First-principles data

Compound  System  Functional  Remark  Result
clean W(110)  In atom (bonded to 4 W of the surface) of reacted InCl3 (split into In (on W) and 3 × Cl (on W)), coverage = 0.88/nm2  RPBE ΔSCF on r2SCAN+rVV10 geometries  its lab check passed, but had no case like this; its calibration, in a metal, may not carry over; other products may be lower  In 3d5/2 binding energy (referenced to the Fermi level, calibrated to one measured line) 443.23 eV
sphalerite-type ZnS(110) with one H2S for each top-layer Zn, one third of them dissociated into SH and H  In atom (in C2H6In; bonded to 2 C, and to 2 S of the surface) of the adsorbed product of the step S-H* + InMe3 → S-InMe2* + CH4, coverage = 0.82/nm2  r2SCAN ΔSCF on r2SCAN+rVV10 geometries  its lab check passed, but had no case like this; the surface is metastable, as it has a lower form; its calibration, in a metal, may not carry over; the product may have lower forms  In 3d5/2 core ionization energy (relative to the vacuum level of the surface with no adsorbate, calibrated using one experimental peak) 449.43 eV
clean (110) surface of InAs  surface In atom (bonded to H and 3 As; 0.1 Å below the adsorbate-free surface's top heavy atom) beside the adsorbed product of the step H2 → H* + H* (H2 dissociates at a bond to H), coverage = 0.64/nm2  r2SCAN ΔSCF on r2SCAN+rVV10 geometries  its lab check passed, but had no case like this; its calibration, in a metal, may not carry over; the product may have lower forms  In 3d5/2 core ionization energy (relative to the vacuum level of the surface with no adsorbate, calibrated using one experimental peak) 448.86 eV